DFT results

When the (101) surface plane of tetragonal VWGe4 [No. 123] (slab thickness = 9.1 Å) is calculated with GGA-PBEsol, the surface energy per unit area is 1.83 J/m².
When a Hf atom occupying a Nb lattice site in rhombohedral ZrNb3O6 [No. 148] (1 out of 12) is calculated with HSE06, the computed max. energy gap near EF is 1.059 eV, the computed HOMO-LUMO gap is 1.059 eV, the net spin magnetic moment per cell is 1 μB and the maximum local spin moment is 0.134 μB.
We ran SevenNet-0 (machine-learned potential) on Hf substituting for Sm in SmRh3C [R-3m] (1 in 7) and found that its substitutional energy is -0.47 eV.
We ran LDA on rhombohedral CaZnAsCl [No. 166] (remark: without LO-TO splitting) and found that its ω_max(Γ) is 279 cm^-1.